orthorhombic CdZn3TeSSe2 [Amm2] | SevenNet-0 (machine-learned potential) | lowest optical phonon at the zone centre (negative if imaginary): 29.92 cm⁻¹
orthorhombic CaAg2GeS4 [I222], +1.5% strain applied along the [100] axis | LDA (remark: doubtful: differences from other cells or methods may come from unequal k-meshes, smearings or other settings) | lowest optical phonon at the zone centre (negative if imaginary): 51.85 cm⁻¹
Zr2S [P63/mmc], -0.75% uniaxial strain along [0001] | HSEsol | lowest optical phonon at the zone centre (negative if imaginary): 89.22 cm⁻¹
tetragonal YLuV2Se8 [I-4], under biaxial strain of +0.75% in the (001) plane | PET-MAD-S 1.6 (machine-learned potential) | lowest optical phonon at the zone centre (negative if imaginary): 51.85 cm⁻¹
rhombohedral Ge3C [R-3m], biaxially strained by +2.4% in the (0001) plane, cell otherwise fixed | PBEsol | lowest optical phonon at the zone centre (negative if imaginary): 52.81 cm⁻¹
rhombohedral Mg3InGaO6 [R3m] | PBEsol | lowest optical phonon at the zone centre (negative if imaginary): 60.27 cm⁻¹ | mean electronic relative permittivity: 3.660 | long-wavelength refractive index (mean over directions): 1.913 | birefringence (extraordinary less ordinary index): -0.057
tetragonal MnCo5Ni2 [I4/mmm], constrained to the MnCo5Pt2 lattice | MACE-MPA-0 (machine-learned potential) | lowest optical phonon at the zone centre (negative if imaginary): 55.79 cm⁻¹
rhombohedral CdZn4Se2Te3 [R3m], +2% strain applied along the [1-100] axis | HSE06 | lowest optical phonon at the zone centre (negative if imaginary): 27.25 cm⁻¹
rhombohedral Zr2Mo3Ir [R-3m], applied [11-20]–[1-100] shear of +1.5% | PET-MAD-S 1.6 (machine-learned potential) | lowest optical phonon at the zone centre (negative if imaginary): 86.99 cm⁻¹
orthorhombic SrCaPt2Mg [Imm2], constrained to the SrCaPt2Ga lattice | r²SCAN | lowest optical phonon at the zone centre (negative if imaginary): 80.06 cm⁻¹
KNa2TlBrCl3 [Pm], +3% biaxial strain in the (001) plane | PBEsol | lowest optical phonon at the zone centre (negative if imaginary): 45.56 cm⁻¹
B2NP [P-4m2], -1.2% biaxial strain in the (110) plane | r²SCAN | lowest optical phonon at the zone centre (negative if imaginary): 270.9 cm⁻¹ | mean lattice thermal conductivity at 300 K: 96.77 W/(m K) | lattice thermal conductivity across the c axis at 300 K: 105.1 W/(m K) | lattice thermal conductivity along the c axis at 300 K: 80.06 W/(m K) | mean lattice thermal conductivity at 300 K with a single isotope of each element: 102.8 W/(m K)